MgTaCo2 (P4/mmm) by MS-B86bl => net magnetization 0.3 Bohr magnetons per atom
WCu5 (R32) by LAK => net magnetization 0.2 Bohr magnetons per atom
Bi2CrAlO6 (R3), cell parameters taken from Bi2CrGaO6 by PBEsol => net magnetization 0.3 Bohr magnetons per atom
CrW3Sb8 (P422) by PBEsol+SOC (remark: not the ground state) => net magnetization 0.2 Bohr magnetons per atom
CaCoOS (Cmc21), shear strain of +4.5% between the [010] and [100] directions by r²SCAN+rVV10 => net magnetization 0.0 Bohr magnetons per atom
CuBi2F8 (C2/m) by BLYP+U => net magnetization 0.1 Bohr magnetons per atom
TiNi2Si2 (P4/mbm), cell parameters taken from MoNi2Si2 by r²SCAN (remark: doubtful) => net magnetization 0.0 Bohr magnetons per atom
VAu (P4/nmm), at 16 GPa by LDA => net magnetization 0.0 Bohr magnetons per atom